Simulation summary

amorphous InGaZnO4 of low density (5.53 g/cm³), O atom (of a hydroxyl; neighbours Ga at 1.87 Å (which has 4 O), In at 2.22 Å (6 O); H at 0.980 Å; 0.98 Å from the defect) at interstitial H (charge +1; as a hydroxyl; nearest metals Ga at 2.4 Å, In at 2.7 Å, Ga at 2.8 Å, Zn at 2.9 Å and Ga at 2.9 Å), 1 eV broadening, energy scale calibrated to ZnO's measured peak | LAK with a full core hole on r2SCAN geometries (remark: not checked against measurements; a learned potential made the glass) | peak cross-section of the O K-edge absorption (the only peak) 1.37 Mb